Computed values

MACE-MPA-0 (machine-learned potential) gives Al2 Nb1 Rh1 (#123) an energy of formation of -0.7 eV/atom. r2SCAN+rVV10 gives Cd1 Pt3 (#123) an energy of formation of -0.2 eV/atom. HSEsol predicts that Rb2Cu2HfS4 (C222) has a computed band gap of 3.1 eV. LDA gives CoN (F-43m) (-3% uniaxial strain along [110]) a volume of 9 Å³/atom.